formula & symmetry & case & functional & remark & result \\
\hline
L21 TiCu$_2$Al (110) surface & - & 4.2 Å film & HISS & - & N(E) within ~0.2 eV of E$_F$ 0.647 states/eV per atom \\
PdNiSn & - & film, in (010) orientation,, about 9 Å thick (on the ordered crystal's own axes) & GAM & - & N(E) within ~0.2 eV of E$_F$ 0.594 states/eV per atom \\
Pd$_4$Ag$_3$Te & I4/mmm, tetragonal & neutral antisite Ag on the Te sublattice (Ag$_\text{Te}$), 32-atom cell & PBEsol+DMFT & - & max. long-lived d moment (PM state) 0.016 μ_B; maximum equal-time d-shell moment 0.617 μ_B \\
La2NiPtO6 & P21/c & (010) surface, 11.3 Å film & r2SCAN+rVV10 & - & magnetic moment 0.1 μB/atom \\
TiSiC$_2$ & P$\bar{4}$m2, tetragonal & - & HSE06 & - & calculated largest spacing between adjacent energy levels near the Fermi level 1.642 eV; calculated energy of the lowest unoccupied state relative to the highest occupied state 1.642 eV \\
CdZn$_2$Te$_3$ & C222$_1$, orthorhombic & Ga substituting for Zn (Ga$_\text{Zn}$) (site 2 of 2), 1 in 8 & HSE06 & - & calculated largest spacing between adjacent energy levels near the Fermi level 1.136 eV; calculated energy of the lowest unoccupied state relative to the highest occupied state 0.000 eV \\
La$_3$FeAu & C2/m, monoclinic & - & r2SCAN & - & formation enthalpy -0.3 eV per atom \\
TaWS$_3$Se & Pm, monoclinic & 2D form, 1 layer & LDA & doubtful: it includes the strain energy of another functional's geometry & formation enthalpy -1.0 eV per atom \\
AuAgIn (110) surface & I4mm, tetragonal & 6.7 Å film & LDA & doubtful: it includes the strain energy of another functional's geometry & γ$_{surf}$ 1.0 J/m² \\
HfZrMo & - & film, in (100) orientation,, about 8 Å thick & HSE06 & - & calculated E$_{gap}$ 0.0 eV \\
TaNb$_3$C$_2$N$_2$ & P$\bar{6}$m2, hexagonal & - & PBEsol & - & formation enthalpy -1.0 eV per atom \\
Rb$_2$Na$_2$Cu$_2$SbP & Pm, monoclinic & - & MACE-MPA-0 (machine-learned potential) & doubtful & bulk modulus K 26 GPa \\
ordered SnS$_{0.4}$Se$_{1.6}$ & C2/m, monoclinic & 2D form, 2 layers & r2SCAN+D3(BJ) & - & E$_{vac}$ − E$_{VBM}$ 6.4 eV \\
Zr2O & P-3m1 & - & HSE06 & - & N(E) within ~0.4 eV of E$_F$ 0.243 states/eV per atom \\
AgGaO$_2$ (100) surface & Pna2$_1$, orthorhombic & 5.5 Å film & r2SCAN+rVV10 & - & electron affinity 4.9 eV \\
Ge$_2$BiInTe$_5$ & P3m1, trigonal & - & r2SCAN & - & N(E) within ~0.4 eV of E$_F$ 0.274 states/eV per atom \\